Calculated properties

GGA-PBE run on ordered In0.5Ga0.25Al0.25N(010) surface [Cm], 5.0 Å film finished: conduction band minimum below the vacuum level = 4.58 eV
GGA-PBE run on lonsdaleite-type Sn(0001) surface, 3.9 Å film, hydrogen-capped finished: conduction band minimum below the vacuum level = 4.46 eV
GGA-PBE run on LiCuO [I4/mmm], (110) surface, 12.0 Å film finished: conduction band minimum below the vacuum level = 2.34 eV
HSE06@PBE run on W2MoS3Se3 [Cm], 2D form, 2 layers (remark: doubtful) finished: conduction band minimum below the vacuum level = 3.26 eV